Formula	Symmetry	Case	Functional	Remark	Isotropic ²⁷Al hyperfine coupling a [MHz]	Axial ²⁷Al hyperfine coupling b (A∥ = a + 2b) [MHz]
alpha-Al2O3	R-3c	substitutional Sb on the Al site (Sb(Al)), charge +1, spin 1/2, about C3 symmetry, nucleus: Al with 6 O at 1.84 to 1.98 Å, 3.25 Å from the atom with the most spin, mean of 3 alike	HSE06	this charge is never the stable one; the isotropic part lacks core polarization	-3.30	0.47